[DFT (r2SCAN)] MnTiF6 (manganese hexafluorotitanate) (R-3), keeping the MnNiF6 lattice: net moment = 0.62 μB per atom
[HSE06+D3(BJ)] CaCd3F4Cl4 (Pm) (remark: doubtful): hole mass (harmonic mean over directions) = 2.121 m_e
[r2SCAN+rVV10] NbIrCo2 (P4/mmm): density of states within about 0.2 eV of the Fermi level = 0.669 states/eV per atom, mean Fermi velocity = 3.486 10⁵ m/s
[rVV10] HfZr4Se10 (P-3m1): energy of formation = -1.31 eV per atom
[DFT (r2SCAN)] TiNb5 (Cmmm): volume = 17.8 Å³ per atom
[DFT (PBEsol)] CuBS2 (I-42d), +1.5% biaxial strain in the (100) plane: energy relative to the unstrained cell = 3.508 meV/atom, mean in-plane stress, positive in tension = 2.697 GPa
[PET-MAD-S 1.6 (machine-learned potential)] InGa4AlN6 (P3m1): elastic constant C44 = 79.86 GPa, Poisson's ratio (Hill average) = 0.273, Vickers hardness (empirical estimate) = 14.74 GPa, longitudinal speed of sound in a polycrystal = 7.290 km/s, transverse speed of sound in a polycrystal = 4.074 km/s, elastic Debye temperature = 591.9 K
[DFT (PBEsol)] Sc2In2YN5 (C2/m): bulk modulus = 185 GPa
[DFT (r2SCAN)] Cd4SbAsCl2 (I-4): computed band gap = 0.82 eV
[DFT (LDA)] InGaTe (P3m1), [0001] axis strained uniaxially by -2%: volume = 25.7 Å³ per atom
[r2SCAN50] LuMgNO (P4/mmm), (110)-plane biaxial strain: +3%, cell clamped out of plane: computed smallest direct gap = 5.126 eV
[DFT (r2SCAN)] Ir3Ge (I4/mcm): density = 18.89 g/cm³, mean distance to the nearest neighbour = 2.519 Å, lattice constant a = 5.283 Å, lattice constant c = 8.182 Å, mean distance from Ge to its 8 nearest neighbours = 2.560 Å
[MACE-MPA-0 (machine-learned potential)] HfAg5 (P4/mmm), (001)-plane biaxial strain: +2%, cell clamped out of plane: energy relative to the unstrained cell = 7.432 meV/atom, mean in-plane stress, positive in tension = 3.019 GPa
[hybrid DFT (HSE06)] Ir2CuZn (P4mm), [100] axis strained uniaxially by -0.75%: lowest optical phonon at the zone centre (negative if imaginary) = 108.4 cm⁻¹
[rVV10] BiInSb2S6 (Cm): mean electron mass = 0.35 electron masses
[DFT (LDA)] InAlO3 (R3m), under 12 GPa pressure: volume = 10.1 Å³ per atom
[DFT (r2SCAN)] Ti6Al3CN2 (Cm): density of states within about 0.4 eV of the Fermi level = 0.442 states/eV per atom, highest zone-centre vibration of the computed cell = 684.4 cm⁻¹, energy of mixing from Ti2AlN and Ti2AlC in the R3m structure = -9.706 meV/atom
[MS1] CaZn4 (I4/mmm): computed band gap = 0.00 eV
[r2SCAN0] Hg3S2Se (P31m): computed band gap = 1.04 eV
[r2SCANh] PbBiO2F (P21/m): computed band gap = 3.29 eV
[DFT (LDA)] Sr3CaLi2 (P4/mmm): volume = 37.6 Å³ per atom
[vdW-DF3-opt1] B3N2P (I-4m2), under 12 GPa pressure: volume = 7.4 Å³ per atom
[DFT (r2SCAN)] Ti3NbMoAl (I4/mmm): lowest optical phonon at the zone centre (negative if imaginary) = 40.24 cm⁻¹
[DFT (PBEsol)] MgAg2SiS4 (I-42m): shear modulus (Hill average) = 18.05 GPa, Young's modulus (Hill average) = 49.74 GPa, elastic constant C11 = 84.09 GPa, elastic constant C12 = 61.38 GPa, elastic constant C13 = 59.28 GPa